First-principles data

At the DFT (LDA) level, Mg2PdAl (space group P4/mmm) (remark: doubtful: it includes the strain energy of another functional's geometry) shows a formation enthalpy of -0.39 eV/atom.

At the DFT (r2SCAN) level, Mn2Fe2PtNi3 (space group C2/m) shows a cell volume per atom of 12.4 Å³ per atom.